We ran HSE on H interstitial close to the Ge(110)/GeO₂ interface (7.7 Å on the Ge side of interface 1, coordinated by 2 Ge at charge +1 and by 1 Ge at charge -1) (remark: one site in one model; a metastable level; its depth differs with its charge; this method missed its lab check; includes rebonding) and found that its vertical CTL (-1 → 0) referenced to the Ge VBM is -0.26 eV, its E_rel (q: -1 → 0, after the vertical transition) is 0.29 eV and its mass-weighted displacement ΔQ between charge states 0 and -1 is 10.1 amu^½ Å.